Co₈Ga₂InTi₂Zn₃ in I4/mmm, no. 139 / r²SCAN / mass density: 8.725 g/cc / mean nearest-neighbour distance: 2.475 angstrom / lattice parameter a: 5.754 angstrom / unit cell dimension c: 11.70 angstrom / mean distance between the cobalt site and the 14 closest atoms: 2.672 angstrom
Ni₃Sn₂Sb (nickel tin antimonide) in P4/mmm, no. 123 / r²SCAN / mass density: 9.068 g/cc / mean nearest-neighbour distance: 2.718 angstrom / lattice parameter a: 3.185 angstrom / unit cell dimension c: 9.666 angstrom / mean distance between the nickel site and the 12 closest atoms: 2.887 angstrom